Simulation summary

Task: estimate the r2SCAN result for NpRh2Ge2 [No. 139].
Answer: volume per atom 18 Å3/atom

Task: estimate the HSE06 result for Cs2PdF3Br [No. 38] (biaxial ε_∥ = -2.25%, (001) plane).
Answer: volume per atom 27 Å3/atom